Compound & Symmetry & Theory & Density of states within about 0.4 eV of the Fermi level [states/eV per atom] \\
\hline
PdZrMoSe$_6$ & Cm & HSEsol & 0.170 \\